{"formula": "monoclinic PaRuIn", "sg": "C2/m", "xc": "DFT-r2SCAN", "theoretical band-gap energy [eV]": 0.00}
{"formula": "cubic Cs2AlF6", "sg": "Fm-3m", "xc": "DFT-r2SCAN", "theoretical band-gap energy [eV]": 0.12}
{"formula": "Ag4Sn3Se8", "sg": "R-3m", "xc": "DFT-HSE06", "theoretical band-gap energy [eV]": 0.00}
{"formula": "trigonal BaPtSeO6", "sg": "P312", "xc": "DFT-HSE06", "theoretical band-gap energy [eV]": 3.86}
{"formula": "monoclinic Cu6Zn2Sn", "sg": "C2/m", "xc": "DFT-r2SCAN", "theoretical band-gap energy [eV]": 0.00}
{"formula": "CuH10As4O16", "sg": "P-1", "xc": "DFT-HSE06", "theoretical band-gap energy [eV]": 4.60}
{"formula": "Li6NiH8", "sg": "Fm-3m", "xc": "DFT-HSE06", "theoretical band-gap energy [eV]": 1.71}
{"formula": "half-Heusler MgAgAs", "xc": "DFT-HSE06", "theoretical band-gap energy [eV]": 0.16}
{"formula": "CaGa2Cl8", "sg": "C2/m", "xc": "DFT-HSE06", "theoretical band-gap energy [eV]": 5.63}
{"formula": "monoclinic Hg2ZnSe3", "sg": "Cc", "xc": "GW (G0W0@HSE06)", "theoretical band-gap energy [eV]": 0.77}
{"formula": "trigonal Tl3NiMn2F9", "sg": "P-3m1", "xc": "DFT-HSE06", "theoretical band-gap energy [eV]": 4.55}
{"formula": "collinsite (Ca2Mg(PO4)2·2H2O)", "xc": "DFT-HSE06", "theoretical band-gap energy [eV]": 7.48}
{"formula": "C9H4I2OS2", "sg": "P21/c", "xc": "r²SCAN+rVV10", "theoretical band-gap energy [eV]": 2.62}
{"formula": "monoclinic Bi6CoO8(SO4)2", "sg": "C2", "xc": "DFT-HSE06", "theoretical band-gap energy [eV]": 3.51}
{"formula": "CaSbS2I", "sg": "C2/m", "xc": "r²SCAN+rVV10", "theoretical band-gap energy [eV]": 1.44}
{"formula": "cubic TiVCoAl", "sg": "F-43m", "xc": "DFT-HSE06", "theoretical band-gap energy [eV]": 0.68}